DFT results

low-density amorphous InGaZnO4 (5.24 g/cm³), Zn atom (bonded to 4 O; 3.81 Å from the defect) at an O vacancy (charge +2; the missing O was bonded to 1 In, 1 Ga and 1 Zn; nearest metals Zn at 2.2 Å, Ga at 3.0 Å, Zn at 3.4 Å, In at 3.4 Å and Zn at 3.4 Å)
functional: HSE06 on r²SCAN geometries
remark: such values missed their lab check; a learned potential made the glass; the structure isn't a minimum in HSE06; includes a lasting rearrangement of the glass; the sign means little, as η is near 1
⁶⁷Zn quadrupolar coupling constant C_Q: -18.8 MHz